ScZn2 intermetallic in P-62m / r²SCAN / intrinsic resistivity at 300 K 32 μΩ·cm
PtGaSi (platinum gallium silicide) in F-43m / GGA-PBEsol (remark: doubtful: two programs disagree under PBEsol) / intrinsic resistivity at 300 K 14 μΩ·cm
Sr2Ni3P4 (strontium nickel phosphide) in P-4m2, on the lattice of Ca2Ni3P4 / r²SCAN / intrinsic resistivity at 300 K 24 μΩ·cm
Nb6IrSn in Pm-3 / r²SCAN (remark: doubtful) / intrinsic resistivity at 300 K 132 μΩ·cm
AgAl4Si (silver aluminum silicide) in I4_1/amd / r²SCAN / intrinsic resistivity at 300 K 24 μΩ·cm
Ca2CuZn3 intermetallic in R-3m / GGA-PBEsol / intrinsic resistivity at 300 K 15 μΩ·cm
LaNi2B2 (lanthanum nickel boride) in C2/c / GGA-PBEsol / intrinsic resistivity at 300 K 56 μΩ·cm
Ba2TaS2Se2 in I4/mmm / GGA-PBEsol / intrinsic resistivity at 300 K 65 μΩ·cm
ordered Ba0.5Ca0.5Si2 in I-4m2 / GGA-PBEsol / intrinsic resistivity at 300 K 36 μΩ·cm
Ti3CN2 in Cm / r²SCAN (remark: doubtful) / intrinsic resistivity at 300 K 169 μΩ·cm
Ba2Ag intermetallic in I4/mmm / r²SCAN / intrinsic resistivity at 300 K 43 μΩ·cm
Ti4InMgC2 in P-6m2 / r²SCAN / intrinsic resistivity at 300 K 18 μΩ·cm
LaPdGaSn intermetallic in R3m, on the lattice of LaPdGaAl / r²SCAN / intrinsic resistivity at 300 K 28 μΩ·cm
Mo2AuC (molybdenum gold carbide) in P6_3/mmc, on the lattice of Nb2AuC / GGA-PBEsol / intrinsic resistivity at 300 K 45 μΩ·cm
Zr5TiN6 in P-3m1 / GGA-PBEsol / intrinsic resistivity at 300 K 15 μΩ·cm
HfNi6Al intermetallic in P4/mmm, on the lattice of HfNi6Sn / r²SCAN / intrinsic resistivity at 300 K 24 μΩ·cm
SrPt2Zn3 intermetallic in P6/mmm / GGA-PBEsol / intrinsic resistivity at 300 K 11 μΩ·cm
Nb4CN3 in Pm / r²SCAN / intrinsic resistivity at 300 K 86 μΩ·cm
Y4Zr intermetallic in I4/m / GGA-PBEsol / intrinsic resistivity at 300 K 54 μΩ·cm
ZrRhPtPd in Pmmm / r²SCAN / intrinsic resistivity at 300 K 20 μΩ·cm
RhPd intermetallic in P4/mmm, on the lattice of RhNi / GGA-PBEsol / intrinsic resistivity at 300 K 4 μΩ·cm
Ta2W4Mo in R-3m / r²SCAN / intrinsic resistivity at 300 K 5 μΩ·cm
Y4In2O (yttrium indium oxide) in I4/mmm / GGA-PBEsol (remark: doubtful) / intrinsic resistivity at 300 K 104 μΩ·cm
V2ZnN in P63/mmc, on the lattice of Ti2ZnN / GGA-PBEsol / intrinsic resistivity at 300 K 37 μΩ·cm
RhSi2 (rhodium silicide) in Fm-3m / GGA-PBEsol (remark: doubtful: two programs disagree under PBEsol) / intrinsic resistivity at 300 K 19 μΩ·cm
ordered Ba0.5Sr0.25Ca0.25 in F-43m / r²SCAN (remark: doubtful) / intrinsic resistivity at 300 K 67 μΩ·cm
cubic ReO3 / GGA-PBEsol / intrinsic resistivity at 300 K 5 μΩ·cm [observed: resistivity 10 μΩ cm (300 K)]
NbCu in Cmcm / GGA-PBEsol / intrinsic resistivity at 300 K 27 μΩ·cm
Ru2PtAl3 in Cmmm / GGA-PBEsol / intrinsic resistivity at 300 K 4 μΩ·cm
Rh2CuAl2 in P3m1 / r²SCAN / intrinsic resistivity at 300 K 23 μΩ·cm
CaY2Pt3 intermetallic in P4/mmm, on the lattice of CaSc2Pt3 / r²SCAN / intrinsic resistivity at 300 K 6 μΩ·cm
CaLa2Se3 (calcium lanthanum selenide) in P-3m1, on the lattice of BaLa2Se3 / GGA-PBEsol / intrinsic resistivity at 300 K 53 μΩ·cm